| formula | case | functional | surface distortion energy [eV] | adsorbate distortion energy [eV] | interaction energy of the deformed adsorbate and surface [eV] | nonlocal correlation contribution to the adsorption energy (dispersion) [eV] | ΔZPE of adsorption [eV] | maximum adsorbate vibrational wavenumber (harmonic approximation) [1/cm] |
|---|---|---|---|---|---|---|---|---|
| CH4 on bare Si(111)-(2×2) featuring adatoms and rest atoms | non-dissociative adsorption, θ = 0.65 nm⁻² | r2SCAN+rVV10 | 0.00 | 0.00 | -0.19 | -0.11 | 0.02 | 3139 |
| WCl5 adsorbed on H-terminated Ge(100)-(2×1) with one H per dimer atom | non-dissociative adsorption, θ = 0.78 nm⁻² | r2SCAN+rVV10 | 0.17 | 0.33 | -1.40 | -0.49 | 0.02 | 386 |
| MeOH adsorbed on chlorinated α-Al2O3(0001), with 5.1 terminal Cl and 5.1 bridging OH per nm² | coverage 0.73 per nm², intact | r2SCAN+rVV10 | 0.93 | 0.07 | -2.01 | -0.26 | 0.10 | 3562 |